CsFI (#139), (110) surface, 6.2 Å film by hybrid DFT (HSE06) → average nearest-neighbor distance ⟨d_NN⟩ 2.721 Å, distance between the top and bottom atomic planes of the slab 3.456 Å, shortest interatomic distance 2.637 Å
AlAs3B2 (#119) by DFT (r2SCAN) → cell parameter a 3.558 Å, c-axis lattice parameter 15.67 Å
tungsten molybdenum carbide W3MoC4 (#187), (11-20) surface, 7.2 Å film by DFT (r2SCAN) → average nearest-neighbor distance ⟨d_NN⟩ 2.116 Å, distance between the top and bottom atomic planes of the slab 5.634 Å, shortest interatomic distance 2.032 Å
Cd3Mg2STe4 (#8) by PET-OMAD-S (machine-learned potential) (remark: without LO-TO splitting) → highest phonon wavenumber at q = 0 (without LO–TO splitting) 297 1/cm
Cd4SSe3 (#156), substitutional mercury on the cadmium site (site 3 of 8), 1 in 24 by DFT-PBEsol → substitution energy E_sub 0.8 eV
Sr4Cu2Al3 (C2/m), (010) surface, 8.0 Å film by optPBE-vdW → work function Φ 2.8 eV
intermetallic WPt2Ni, (100)-oriented film, about 10 Å thick ({110} on the underlying tetragonal axes), with Mn for the outermost Ni by hybrid DFT (HSE06) → net spin moment 0.4 μ_B/atom
scandium titanium manganese silicide Sc2TiMnSi2 (#115), (001) surface, 7.0 Å film by PBEsol+DMFT → largest long-lived d-shell local moment in the paramagnetic state 1.198 μB, maximum equal-time d-shell moment 2.283 μB, quasiparticle mass renormalisation 2.232
platinum copper germanide Pt2Cu5Ge (#55), (100) surface, 7.9 Å film by DFT (r2SCAN) → specific surface energy 1.7 J m-2
intermetallic MgCo2Sn (#123), substitutional antimony on the tin site, 1 in 8 by DFT-PBEsol → density of electronic states g(E) within roughly 0.4 eV on either side of the Fermi level 0.698 states/eV per atom
rhenium chromium oxide ReCr2O6 (#136), (100) surface, 9.0 Å film by SevenNet-0 (machine-learned potential) → specific surface energy 1.1 J m-2
Rh2ZnIn2 (P4/mbm), neutral Zn-on-In antisite, 30-atom cell by mBEEF → density of electronic states g(E) within roughly 0.4 eV on either side of the Fermi level 0.378 states/eV per atom
W2HfTiSi2Ge6 (C2) by DFT (LDA) (remark: doubtful: it includes the strain energy of another functional's geometry) → mixing energy relative to WTiSiGe3 and WHfSiGe3 in the C2 structure 0.412 meV atom⁻¹
MoSTe, Sb substituting for Mo (8-fold site) in a sheet, 1 in 12 by MACE-MPA-0 (machine-learned potential) → substitution energy E_sub 3.2 eV
barium zinc bismuth antimonide Ba4Zn2BiSb3 (#8) by PET-OMat-S (machine-learned potential) → average volume per atom 38 Å3/atom
niobium cobalt silicide Nb2CoSi2 (#71) by DFT (LDA) → theoretical band gap 0.0 eV
C2N4Si (#224), substitutional iridium on the silicon site, 1 in 8 by r2SCAN+D3(BJ)-ATM → total magnetization of the cell 1 μB, highest spin moment of any atom 0.487 μB
tin silicide SnSi3 (#115), substitutional arsenic on the tin site (site 2 of 2), 1 in 6 by BEEF-vdW → substitution energy E_sub 0.2 eV
dinickel boride (#140), substitutional tellurium on the boron site, 1 in 8 by HSE03 → density of electronic states g(E) within roughly 0.4 eV on either side of the Fermi level 0.338 states/eV per atom
AlAs2Ga4Sb3 (#8), neutral aluminum-on-gallium antisite defect (next to 4 Sb), 30-atom cell, from the pure elements by hybrid DFT (HSE06) (remark: doubtful: it includes the strain energy of another functional's geometry) → E_f -0.1 eV
magnesium silver germanide Mg4Ag3Ge (#166) by DFT (r2SCAN) → density of electronic states g(E) within roughly 0.4 eV on either side of the Fermi level 0.262 states/eV per atom
AgCu3 (P4/mmm), neutral Cu vacancy (next to 12 Cu), 32-atom cell, Cu-rich by optB86b-vdW (remark: doubtful: it includes the strain energy of another functional's geometry) → E_f 1.0 eV
zinc manganese oxide ZnMn3O7 (#148), substitutional lithium on the zinc site, 1 in 4 by GAM (remark: not the ground state) → theoretical largest energy gap near the Fermi level 1.247 eV, theoretical highest occupied to lowest unoccupied eigenvalue gap 0.000 eV
intermetallic Mg3In (#194), neutral magnesium-on-indium antisite defect, 24-atom cell by DFT (r2SCAN) → average outward displacement of the defect's nearest neighbors -0.003 Å, greatest distance moved by any host atom 0.017 Å